{"formula": "C2SiTi", "sg": "P3m1, #156", "case": "biaxially strained by +2% in the (0001) plane", "xc": "PBEsol", "length of lattice vector a [angstrom]": 3.242, "unit-cell parameter c [angstrom]": 10.44, "density [g/cm³]": 3.494, "avg. NN distance rNN [angstrom]": 1.945, "shortest C nearest-neighbour distance [angstrom]": 1.893, "maximum first-shell C–neighbour separation r_max [angstrom]": 2.070}
{"formula": "K4Sb2O5", "sg": "Amm2", "xc": "PBE", "length of lattice vector a [angstrom]": 6.484, "unit-cell edge length b [angstrom]": 3.881, "unit-cell parameter c [angstrom]": 18.93, "density [g/cm³]": 3.345, "avg. NN distance rNN [angstrom]": 2.252, "shortest K nearest-neighbour distance [angstrom]": 2.671}
{"formula": "CaCu5-type LaCo5", "sg": "P6/mmm", "case": "-0.5% uniaxial strain along [1-100]", "xc": "PBEsol", "length of lattice vector a [angstrom]": 4.930, "unit-cell parameter c [angstrom]": 3.941, "density [g/cm³]": 8.647, "avg. NN distance rNN [angstrom]": 2.499, "shortest Co nearest-neighbour distance [angstrom]": 2.425, "maximum first-shell Co–neighbour separation r_max [angstrom]": 2.479, "expt.": "unstrained LaCo5 (CaCu5 type, P6/mmm): a = 5.105, c = 3.996 Å, density = 7.983 g/cm³ (X-ray density)"}
{"formula": "Br4InNa", "sg": "P3m1, #156", "case": "uniaxially strained by -1.5% along [11-20]", "xc": "PBE+D3(BJ)", "length of lattice vector a [angstrom]": 4.156, "unit-cell parameter c [angstrom]": 11.13, "density [g/cm³]": 4.610, "avg. NN distance rNN [angstrom]": 2.867, "shortest Br nearest-neighbour distance [angstrom]": 2.825, "maximum first-shell Br–neighbour separation r_max [angstrom]": 3.336}
{"formula": "Cl8HfSn", "sg": "P2, #3", "xc": "PBE+D3(BJ)", "length of lattice vector a [angstrom]": 6.193, "unit-cell edge length b [angstrom]": 7.362, "unit-cell parameter c [angstrom]": 6.338, "density [g/cm³]": 3.515, "avg. NN distance rNN [angstrom]": 2.394, "β angle of the conventional unit cell [deg]": 108.3}
{"formula": "WMoN2", "sg": "Pmm2", "case": "+0.5% biaxial strain in the (010) plane", "xc": "LDA", "length of lattice vector a [angstrom]": 2.843, "unit-cell edge length b [angstrom]": 2.822, "unit-cell parameter c [angstrom]": 4.934, "density [g/cm³]": 12.91, "avg. NN distance rNN [angstrom]": 2.152, "shortest N nearest-neighbour distance [angstrom]": 2.139}
{"formula": "Sr3FeO4F", "sg": "I4/mcm", "xc": "PBE+U", "length of lattice vector a [angstrom]": 6.861, "unit-cell parameter c [angstrom]": 11.57}
{"formula": "CoFe9Pd2", "sg": "P4/mmm, #123", "case": "biaxially strained by +0.75% in the (001) plane", "xc": "PBEsol", "length of lattice vector a [angstrom]": 4.025, "unit-cell parameter c [angstrom]": 8.868, "density [g/cm³]": 8.948, "avg. NN distance rNN [angstrom]": 2.476, "shortest Pd nearest-neighbour distance [angstrom]": 2.518, "maximum first-shell Pd–neighbour separation r_max [angstrom]": 3.110}